Compound, Method, Remark, Activation energy from the adsorbed reactant [eV], Transition-state energy referenced to the vapour-phase reactant [eV]
SiF4* → SiF3* + F* on the Si-terminated Mo5Si3(110) surface, rev-vdW-DF2, this method missed its lab check, 0.82, 0.60